1. Cd3Se2Te(10-10) (P63mc, no. 186), 7.6 Å thick film: DFT (PBEsol) electron affinity 4.27 eV
2. germanium diselenide(110) (I-42d, no. 122), 12.9 Å thick film: DFT (PBEsol) electron affinity 4.71 eV
3. Ba2YNbO6 (Fm-3m), (110) surface, 12.0 Å film: DFT (PBE) electron affinity 2.69 eV
4. SnSSe, free-standing 2D crystal: r2SCAN meta-GGA (remark: doubtful) electron affinity 5.38 eV